Calculated properties

1. Mg₂SnSiAs₄ [No. 82]: r2SCAN+rVV10 conduction-band effective mass parallel to the ab plane 0.20 mₑ, effective mass of electrons along the crystallographic c axis 0.35 mₑ
2. MnV(PO₄)₂F₂ [No. 2]: r2SCAN+U electron effective mass along [100] 0.73 mₑ, electron m* at 18° relative to the c axis 11 mₑ
3. CsAlP₂Se₂S₅ [No. 5]: r2SCAN+rVV10 electron effective mass me* at 6° to [101] 0.33 mₑ, electron effective mass me* at 20° to [101̄] 3.7 mₑ, b-axis electron effective mass 4.3 mₑ
4. TlGeF₃ [No. 11]: r2SCAN+rVV10 b-axis electron effective mass 0.51 mₑ, effective mass of electrons at an angle of 14° to the normal of the ab plane 1.2 mₑ, effective electron mass at 14° to the a direction 2.9 mₑ